DFT results

At the optB88-vdW//rev-vdW-DF2 level, the MoO<sub>2</sub>I adsorbate on Mo(110) (remark: the same calculation in rev-vdW-DF2 missed its lab check; a bond is so stretched that an adsorbate may be little more than its pieces; some starts fell apart, so it may be short-lived) shows a ΔE<sub>ads</sub> (negative for stable adsorption) of -6.22 eV and a formation energy ΔE<sub>f</sub> with respect to solid molybdenum and gaseous HI, H<sub>2</sub>O and H<sub>2</sub> of -4.78 eV.

At the r2SCAN+rVV10 level, CO adsorbed on H-terminated Si(100)-(2×1) with one H per dimer atom (non-dissociative adsorption, θ = 0.85 nm⁻²) (remark: not checked against measurements; at best metastable, as a reacted form is lower in r2SCAN+rVV10) shows a binding energy to the surface (negative if bound) of -0.15 eV.

At the ωB97M-V//r2SCAN+rVV10 level, Ti(NEtMe)4 adsorbed on hydroxylated α-Al2O3(0001), with 15.3 bridging OH per nm² (non-dissociative adsorption, θ = 0.73 nm⁻²) (remark: not checked against measurements) shows a binding energy to the surface (negative if bound) of -1.14 eV.

According to r2SCAN+rVV10//rev-vdW-DF2, CH<sub>3</sub>NC(CH<sub>3</sub>)NCH<sub>2</sub> adsorbed at the Ni-terminated (100) face of δ-Ni<sub>2</sub>Si, with axes b < a < c (remark: the same calculation in rev-vdW-DF2 missed its lab check) has a ΔE<sub>ads</sub> (negative for stable adsorption) of -3.11 eV and a formation energy relative to CH<sub>4</sub>(g), NH<sub>3</sub>(g) and H<sub>2</sub>(g) of 3.81 eV.

At the RPBE-D3//r2SCAN+rVV10 level, the SO<sub>2</sub>/anatase TiO<sub>2</sub>(101) adsorption system with a bare substrate (non-dissociative adsorption, θ = 0.86 nm⁻²) (remark: not checked against measurements) shows a binding energy to the surface (negative if bound) of -0.35 eV.

According to HSE06-D3//r2SCAN+rVV10, MeOH adsorbed on amorphous SiO2 with 4.1 OH per nm² (non-dissociative adsorption, θ = 0.69 nm⁻²) (remark: the same calculation in r2SCAN+rVV10 missed its lab check; one small patch, and a learned potential made the glass; the surface is metastable, as it has a lower form) has a binding energy to the surface (negative if bound) of -0.89 eV.

At the optB88-vdW//rev-vdW-DF2 level, AlFI<sub>2</sub> adsorbed on the Al/Co-terminated CoAl(110) surface (remark: the same calculation in rev-vdW-DF2 missed its lab check; an adsorbate has partly split; some starts fell apart, so it may be short-lived) shows a ΔE<sub>ads</sub> (negative for stable adsorption) of -3.31 eV and a formation energy ΔE<sub>f</sub> with respect to solid aluminum and gaseous HF, HI and H<sub>2</sub> of -6.62 eV.

At the rev-vdW-DF2//r2SCAN+rVV10 level, WF<sub>6</sub> on the bare AlN(10-10) surface (non-dissociative adsorption, θ = 1.08 nm⁻²) (remark: not checked against measurements; partly dissociated, with a bond stretched by over 18%; at best metastable, as a reacted form is lower in r2SCAN+rVV10) shows a binding energy to the surface (negative if bound) of -3.51 eV.

According to ωB97M-V//r2SCAN+rVV10, EtCOOH adsorbed on amorphous HfO2 with 6.7 OH per nm² (non-dissociative adsorption, θ = 0.84 nm⁻²) (remark: not checked against measurements; one small patch, and a learned potential made the glass) has a binding energy to the surface (negative if bound) of -1.51 eV.

According to vdW-DF2, W(CO)<sub>6</sub> on Ru(0001)-(1×1)-H with H in fcc hollow sites (non-dissociative adsorption, θ = 0.99 nm⁻²) (remark: not checked against measurements) has a binding energy to the surface (negative if bound) of -0.39 eV.

According to r2SCAN+rVV10//rev-vdW-DF2, the N<sub>2</sub> adsorbate on Ir(111) (remark: the same calculation in rev-vdW-DF2 missed its lab check) has a ΔE<sub>ads</sub> (negative for stable adsorption) of -0.77 eV and a formation energy referenced to gas-phase NH<sub>3</sub> and H<sub>2</sub> of 1.22 eV.

According to r2SCAN+rVV10, Si2H6 adsorbed on β-Si3N4(0001) with 6.0 NH2 and 6.0 NH per nm² (coverage 0.67 per nm², intact) (remark: not checked against measurements) has a binding energy to the surface (negative if bound) of -0.34 eV.